formula & symmetry & theory & remark & result & expt. \\
\hline
CoS4ScV & I-42d & r²SCAN+rVV10 & - & max. atomic moment 2.34 Bohr magnetons; magnetisation μ0M 0.09 T; ferromagnetic stabilization energy relative to the lowest competing magnetic order -77 meV per magnetic atom & - \\
TcClF3 & Cmm2 & r²SCAN+rVV10 & - & max. atomic moment 1.61 Bohr magnetons; magnetisation μ0M 0.00 T; ferromagnetic stabilization energy relative to the lowest competing magnetic order -53 meV per magnetic atom & - \\
Zr2MnB6 & Pbam & r²SCAN & - & max. atomic moment 2.10 Bohr magnetons; magnetisation μ0M 0.00 T; unsigned degree of spin polarisation at EF 0.00 %; ferromagnetic stabilization energy relative to the lowest competing magnetic order -40 meV per magnetic atom & - \\
GeIr2O5 & P1 & r²SCAN & the magnetic order is undecided & max. atomic moment 0.23 Bohr magnetons; magnetisation μ0M 0.01 T; unsigned degree of spin polarisation at EF 1 %; ferromagnetic stabilization energy relative to the lowest competing magnetic order -15 meV per magnetic atom & - \\
CoY & P63/mmc & r²SCAN & - & max. atomic moment 1.36 Bohr magnetons; magnetisation μ0M 0.00 T; unsigned degree of spin polarisation at EF 0.00 %; ferromagnetic stabilization energy relative to the lowest competing magnetic order -42.1 meV per magnetic atom & CoY (amorphous): saturation moment per atom = 0.3 μB (film, 4.2 K) \\
PSbV & P2 & r²SCAN+rVV10 & the magnetic order is undecided & max. atomic moment 1.02 Bohr magnetons; magnetisation μ0M 0.06 T; unsigned degree of spin polarisation at EF 10 %; ferromagnetic stabilization energy relative to the lowest competing magnetic order -1 meV per magnetic atom & - \\
IrO5Ru2 & Pmn21 & r²SCAN & - & max. atomic moment 0.73 Bohr magnetons & - \\
B2FeRu2Th & P-6m2 & r²SCAN & - & max. atomic moment 2.95 Bohr magnetons; magnetisation μ0M 0.02 T; unsigned degree of spin polarisation at EF 1 %; ferromagnetic stabilization energy relative to the lowest competing magnetic order -8 meV per magnetic atom & - \\
Fe3InN & Pm-3m & r²SCAN & - & max. atomic moment 2.29 Bohr magnetons; magnetisation μ0M 0.00 T; unsigned degree of spin polarisation at EF 0.00 %; ferromagnetic stabilization energy relative to the lowest competing magnetic order -14 meV per magnetic atom & - \\
CrGa3Te6 & Cm & r²SCAN+rVV10 & - & max. atomic moment 3.21 Bohr magnetons; magnetisation μ0M 0.11 T; ferromagnetic stabilization energy relative to the lowest competing magnetic order 2 meV per magnetic atom & - \\
CrFeO9PRbTlV & C2/m & r²SCAN+U & the magnetic order is undecided & max. atomic moment 3.88 Bohr magnetons; magnetisation μ0M 0.11 T; ferromagnetic stabilization energy relative to the lowest competing magnetic order -40 meV per magnetic atom & - \\
CuFeSc2O5 & Pmn21 & r²SCAN+U & - & max. atomic moment 3.81 Bohr magnetons; magnetisation μ0M 0.00 T; ferromagnetic stabilization energy relative to the lowest competing magnetic order -65.5 meV per magnetic atom & - \\
Ge2C & C2/m & r²SCAN & - & max. atomic moment 0.22 Bohr magnetons; magnetisation μ0M 0.00 T; unsigned degree of spin polarisation at EF 0.00 %; ferromagnetic stabilization energy relative to the lowest competing magnetic order -5 meV per magnetic atom & - \\
Nb13O44Ru4 & I-4 & r²SCAN & - & max. atomic moment 0.77 Bohr magnetons; magnetisation μ0M 0.00 T; unsigned degree of spin polarisation at EF 0.00 %; ferromagnetic stabilization energy relative to the lowest competing magnetic order -25 meV per magnetic atom & - \\
Mn3Zn & P4/mmm & r²SCAN & - & max. atomic moment 3.81 Bohr magnetons; magnetisation μ0M 0.78 T; unsigned degree of spin polarisation at EF 34 %; ferromagnetic stabilization energy relative to the lowest competing magnetic order -115 meV per magnetic atom & - \\
B6CoMn22 & C2 & r²SCAN & the magnetic order is undecided & max. atomic moment 3.50 Bohr magnetons; magnetisation μ0M 0.00 T; unsigned degree of spin polarisation at EF 0.00 % & - \\
Bi2Te5V & P-1 & r²SCAN+rVV10 & the magnetic order is undecided & max. atomic moment 1.79 Bohr magnetons; magnetisation μ0M 0.07 T; unsigned degree of spin polarisation at EF 13 %; ferromagnetic stabilization energy relative to the lowest competing magnetic order 0.0 meV per magnetic atom & - \\
FePV & Pnma & r²SCAN & - & max. atomic moment 0.66 Bohr magnetons; magnetisation μ0M 0.00 T; unsigned degree of spin polarisation at EF 0.00 %; ferromagnetic stabilization energy relative to the lowest competing magnetic order -7 meV per magnetic atom & - \\
V2AgAl & I4/mmm & r²SCAN & - & max. atomic moment 2.17 Bohr magnetons; magnetisation μ0M 0.00 T; unsigned degree of spin polarisation at EF 0.00 %; ferromagnetic stabilization energy relative to the lowest competing magnetic order -277 meV per magnetic atom & - \\
CoO3Tc & R3c & r²SCAN & - & max. atomic moment 2.47 Bohr magnetons; magnetisation μ0M 0.00 T; ferromagnetic stabilization energy relative to the lowest competing magnetic order -166 meV per magnetic atom & - \\
InMn8Mo3 & P-4m2 & r²SCAN & - & max. atomic moment 3.15 Bohr magnetons; magnetisation μ0M 0.00 T; unsigned degree of spin polarisation at EF 0.00 % & - \\
Li2FeF4 & P-42m & r²SCAN+U & the magnetic order is undecided & max. atomic moment 3.37 Bohr magnetons; magnetisation μ0M 0.00 T; ferromagnetic stabilization energy relative to the lowest competing magnetic order 0.0 meV per magnetic atom & - \\
As2Fe2Lu2N6Nb2SSr3 & I4/mmm & r²SCAN & - & max. atomic moment 2.82 Bohr magnetons; magnetisation μ0M 0.00 T; unsigned degree of spin polarisation at EF 0.00 %; ferromagnetic stabilization energy relative to the lowest competing magnetic order -339 meV per magnetic atom & - \\
Bi4Fe2O9 & P-421c & r²SCAN+U & - & max. atomic moment 2.60 Bohr magnetons; magnetisation μ0M 0.00 T; ferromagnetic stabilization energy relative to the lowest competing magnetic order -7 meV per magnetic atom & - \\